## LiMgCd (space group Pnma)
DFT (r2SCAN) results
width of the spectral range with hyperbolic behavior: 0.00 eV
chroma C*: 8
CIELAB lightness: 86
a* (CIE 1976 L*a*b*): -6
CIELAB b*: -6
lowest plasma energy ħω_p over all polarisations: 5.64 eV

## sodium hexachlorozirconate (space group P21/c)
hybrid DFT (HSE06) results
calculated energy band gap: 4.9 eV

## HfCs2Se3 (space group Cmcm)
the Wannier-Mott model (on r2SCAN's masses and permittivity) results
exciton binding energy Eb (Wannier–Mott model): 0.221 eV
exciton radius in the hydrogenic Wannier-Mott model: 7.4 Å

## GeSb2O5 (space group P21/c)
a learned potential, harmonic, on a structure that the potential relaxed and DFT didn't results
lowest Γ-point optical phonon frequency from a machine-learned potential (negative if imaginary): 27 1/cm
highest zone-centre mode wavenumber from an ML force field neglecting LO/TO splitting: 873 1/cm
phonon ω_min over cell-doubling q (ML potential, < 0 if imaginary): 19 1/cm
MLIP minimum phonon frequency ω_min (negative if imaginary, otherwise 0): 0 1/cm
upper limit of the phonon spectrum predicted by an ML potential: 876 1/cm
mean phonon frequency ⟨ω⟩ (MLIP): 367 1/cm

## CaYbN (space group P3m1)
r2SCAN+rVV10 results
remark: the magnetic order is undecided
max. atomic moment: 0.38 μB
saturation magnetization: 0.00 T
magnitude of the spin polarisation P at the Fermi energy: 0.0 %
energetic preference for ferromagnetism over the lowest-lying alternative ordering: 0.0 meV per magnetic atom

## Li2Ba2SiH2 (space group P-3m1)
HSE06+D3 results
ΔHf: -0.5 eV/atom

## LiUNbO6 (space group P21/c)
DFT (r2SCAN) results
density: 5.89 g/cc
ΔE vs. competing phases: -14 meV/atom
E_coh: 6.40 eV/atom

## RbKCu4Si2 (space group R-3m)
DFT (r2SCAN) results
volume: 22 Å³/atom